Task: estimate the HSE06 hybrid DFT result for a substitutional Nb impurity at the Sn site in tetragonal CdZnSnSe₄ (space group I4̄, no. 82) (1 in 5).
Answer: calculated widest gap near the Fermi level 1.211 eV, calculated gap between filled and empty levels 0.777 eV, net spin moment of the cell 1 μB and largest spin moment on one atom 0.681 μB

Task: estimate the DFT-LDA result for the (001) surface of NiHfAs2 (space group Pnma) (13.0 Å film) (remark: doubtful: it includes the strain energy of another functional's geometry).
Answer: surface energy 1.60 J/m2

Task: estimate the rev-vdW-DF2 result for tetragonal yttrium disilicide (remark: doubtful: it includes the strain energy of another functional's geometry).
Answer: formation energy -0.54 eV/atom

Task: estimate the HISS result for a substitutional B impurity at the Cu site (5-fold site) in alpha-copper(II) orthovanadate (1 in 6).
Answer: calculated gap between filled and empty levels 2.187 eV, net spin moment of the cell 4 μB and largest spin moment on one atom 0.803 μB

Task: estimate the r2SCAN meta-GGA result for the (111) surface plane of L12 TmIn₃ (5.3 Å film) (remark: doubtful: the cell isn't fully relaxed).
Answer: surface energy 0.75 J/m2

Q: What does DFT-LDA give for a two-dimensional crystal of trigonal La₂PbI₂ (space group P3̄m1, no. 164) (3 layers)?
A: The electron affinity is 4.59 eV.

Task: estimate the r2SCAN meta-GGA result for the (101̄0) surface plane of hexagonal Zr₃Rh₂NiGa₃ (space group P6̄2m, no. 189) (12.3 Å film).
Answer: work function 3.78 eV

Task: estimate the r2SCAN meta-GGA result for Fe2CoPt3 (space group Cmmm).
Answer: volume 13.7 Å³/atom